Within ωB97M-V/SMD//B3LYP-D4 with no outer waters, aqueous [B(H3SiO4)(OH)2] (trigonal planar, singlet, ligand bound by 1 O, protonated at O ×3; ligand, in any protonation state: silicate) is found to have a B–O(ligand) Wiberg bond index of 0.94, a smallest WBI between B and coordinated OH⁻ of 1.00 and a highest Wiberg bond index (WBI) between B and a hydroxide ligand of 1.01.